DFT results

formula; space group; method; result; expt.
monoclinic WHf2TiS5Se3; Pm; r²SCAN+D3(BJ); "mass per unit volume 6.374 g/cm³; average nearest-neighbour interatomic distance 2.489 Å; a 5.975 Å; lattice constant b 3.419 Å; c lattice constant 12.57 Å; conventional unit-cell parameter β 91.21 degrees"; -
trigonal In3NP2; P3m1; GGA-PBEsol; "mass per unit volume 5.312 g/cm³; average nearest-neighbour interatomic distance 2.353 Å; a 3.942 Å; c lattice constant 9.767 Å; mean distance between the In site and its first-shell neighbors 2.410 Å"; -
HfCo3P2; P6/mmm; GGA-PBE; "mass per unit volume 9.370 g/cm³; average nearest-neighbour interatomic distance 2.348 Å; a 4.979 Å; c lattice constant 3.444 Å; average nearest-neighbor distance at the 6-coordinate P site 2.243 Å"; -
cubic Nb-Cd compound NbCd3; Pm-3m; GGA-PBEsol; "mass per unit volume 9.412 g/cm³; average nearest-neighbour interatomic distance 2.994 Å; a 4.234 Å; average nearest-neighbor distance at the 12-coordinate Cd site 2.994 Å"; a = 4.215 Å (ordered Cu3Au type)
MgWO4; I41/amd; GGA-PBE; "mass per unit volume 5.719 g/cm³; average nearest-neighbour interatomic distance 1.833 Å; a 6.756 Å; c lattice constant 6.926 Å; average nearest-neighbor distance at the 8-coordinate Mg site 2.425 Å"; MgWO4 (P2/c): density = 6.89 g/cm³
orthorhombic SnCSi2O8; Pmmm; GGA-PBE; "mass per unit volume 5.030 g/cm³; average nearest-neighbour interatomic distance 1.749 Å; a 2.865 Å; lattice constant b 5.847 Å; c lattice constant 6.204 Å; average nearest-neighbor distance at the 6-coordinate C site 1.748 Å"; -
rock-salt scandium phosphide; Fm-3m; r²SCAN; "mass per unit volume 3.343 g/cm³; average nearest-neighbour interatomic distance 2.662 Å; a 5.324 Å; average nearest-neighbor distance at the 6-coordinate P site 2.662 Å"; density = 3.365 g/cm³ (NaCl type, powder, x-ray density), a = 5.312 Å (NaCl type)
TaSi2C3; P3m1; rev-vdW-DF2; "mass per unit volume 6.726 g/cm³; average nearest-neighbour interatomic distance 1.870 Å; a 2.866 Å; c lattice constant 9.481 Å; mean distance between the Ta site and its first-shell neighbors 2.203 Å"; -